Calculated properties

ordered Sc0.5In0.5N [R-3m], at p = 4 GPa by DFT (PBEsol) -> lattice constant a 3.228 Å, lattice constant c 15.44 Å, density 6.713 g/cm³, mean distance to the nearest neighbour 2.246 Å, shortest distance from N to its first shell of neighbours 2.227 Å, longest distance from N to its first shell of neighbours 2.304 Å
PdNi7Si8 [Cm] by MACE-MPA-0 (machine-learned potential) (remark: without LO-TO splitting) -> top optical phonon 370 cm⁻¹